Relaxed structures from a DFT study of one impact of a neutral 75 eV Ar atom on bare Ru(0001); incident along the normal, on a line that passes 0.77 Å from Ru at the top and 1.30 Å from Ru 2.0 Å below the top

They can include metastable forms, forms that only their symmetry keeps from distorting, and reference structures, such as a clean host or a free molecule. Many lattices were held, and may come from another functional. Learned potentials proposed many of the starting structures, and made any amorphous part.

A slab after an impact (140 Ru atoms), relaxed in r2SCAN with the first 28 atoms held:
140
Lattice="9.3427 -10.788 0 14.014 2.697 0 0 0 22.4" pbc="T T F"
Ru 10.121 -9.439 2
Ru 14.793 -9.439 2
Ru 7.786 -8.091 2
Ru 12.457 -8.091 2
Ru 17.128 -8.091 2
Ru 21.8 -8.091 2
Ru 10.121 -6.742 2
Ru 14.793 -6.742 2
Ru 19.464 -6.742 2
Ru 7.786 -5.394 2
Ru 12.457 -5.394 2
Ru 17.128 -5.394 2
Ru 5.45 -4.045 2
Ru 10.121 -4.045 2
Ru 14.793 -4.045 2
Ru 19.464 -4.045 2
Ru 3.114 -2.697 2
Ru 7.786 -2.697 2
Ru 12.457 -2.697 2
Ru 17.128 -2.697 2
Ru 5.45 -1.348 2
Ru 10.121 -1.348 2
Ru 14.793 -1.348 2
Ru 3.114 0 2
Ru 7.786 0 2
Ru 12.457 0 2
Ru 10.121 1.349 2
Ru 14.793 1.349 2
Ru 8.564 -9.437 4.05
Ru 13.236 -9.442 4.046
Ru 10.899 -8.086 4.047
Ru 15.569 -8.092 4.045
Ru 20.243 -8.097 4.044
Ru 8.567 -6.741 4.047
Ru 17.904 -6.74 4.042
Ru 6.231 -5.394 4.05
Ru 10.899 -5.396 4.046
Ru 15.572 -5.396 4.042
Ru 20.246 -5.393 4.048
Ru 17.908 -4.051 4.049
Ru 8.563 -4.049 4.048
Ru 6.227 -2.697 4.043
Ru 10.902 -2.687 4.04
Ru 15.568 -2.701 4.044
Ru 3.891 -1.346 4.042
Ru 8.573 -1.343 4.044
Ru 13.232 -1.348 4.047
Ru 1.561 0.001 4.039
Ru 6.226 -0.002 4.043
Ru 15.575 0.002 4.036
Ru 8.572 1.34 4.046
Ru 13.237 -6.744 4.051
Ru 3.895 -4.042 4.06
Ru 13.24 -4.046 4.062
Ru 10.9 -0.001 4.059
Ru 13.231 1.348 4.056
Ru 10.124 -9.438 6.173
Ru 14.796 -9.443 6.195
Ru 7.786 -8.093 6.207
Ru 12.455 -8.089 6.2
Ru 17.127 -8.09 6.173
Ru 21.791 -8.096 6.195
Ru 10.121 -6.742 6.213
Ru 14.794 -6.745 6.207
Ru 19.464 -6.738 6.2
Ru 7.785 -5.399 6.207
Ru 12.463 -5.398 6.188
Ru 17.124 -5.395 6.211
Ru 19.462 -4.052 6.191
Ru 5.457 -4.04 6.208
Ru 10.116 -4.045 6.176
Ru 14.79 -4.038 6.194
Ru 3.113 -2.697 6.187
Ru 7.787 -2.704 6.196
Ru 12.451 -2.678 6.196
Ru 17.123 -2.702 6.18
Ru 5.452 -1.351 6.19
Ru 10.133 -1.326 6.195
Ru 14.786 -1.345 6.197
Ru 3.114 -0.001 6.204
Ru 7.793 -0.001 6.191
Ru 12.437 -0.009 6.179
Ru 10.134 1.327 6.185
Ru 14.806 1.341 6.176
Ru 8.566 -9.44 8.341
Ru 13.242 -9.428 8.336
Ru 10.901 -8.099 8.338
Ru 15.596 -8.105 8.34
Ru 20.248 -8.114 8.318
Ru 17.905 -6.76 8.343
Ru 13.229 -6.745 8.343
Ru 6.231 -5.395 8.347
Ru 10.899 -5.37 8.345
Ru 20.243 -5.422 8.349
Ru 17.898 -4.051 8.347
Ru 3.88 -4.045 8.345
Ru 13.241 -4.045 8.332
Ru 10.895 -2.679 8.337
Ru 15.531 -2.65 8.329
Ru 8.569 -1.341 8.333
Ru 15.548 -0.022 8.331
Ru 8.578 1.33 8.342
Ru 13.238 1.346 8.314
Ru 8.561 -6.743 8.365
Ru 15.576 -5.402 8.358
Ru 8.579 -4.048 8.358
Ru 6.248 -2.69 8.352
Ru 3.9 -1.354 8.363
Ru 13.265 -1.327 8.353
Ru 1.544 -0.022 8.353
Ru 6.216 -0.019 8.357
Ru 12.384 -0.051 10.248
Ru 12.456 -2.704 10.349
Ru 10.16 1.281 10.304
Ru 10.12 -9.494 10.396
Ru 14.789 -9.46 10.405
Ru 12.446 -8.078 10.412
Ru 17.147 -8.126 10.393
Ru 21.809 -8.098 10.361
Ru 14.739 -6.837 10.437
Ru 19.47 -6.764 10.408
Ru 12.442 -5.41 10.419
Ru 17.253 -5.414 10.449
Ru 5.456 -4.059 10.407
Ru 10.152 -3.981 10.397
Ru 14.771 -3.967 10.391
Ru 19.417 -4.048 10.397
Ru 3.102 -2.675 10.372
Ru 7.823 -2.723 10.405
Ru 17.121 -2.692 10.381
Ru 5.407 -1.37 10.4
Ru 10.084 -1.335 10.363
Ru 3.119 0.012 10.381
Ru 7.789 0.014 10.362
Ru 14.795 1.345 10.372
Ru 7.744 -8.22 10.459
Ru 10.248 -6.736 10.453
Ru 7.724 -5.307 10.453
Ru 8.575 -6.748 12.121
Ru 15.588 -5.389 12.119
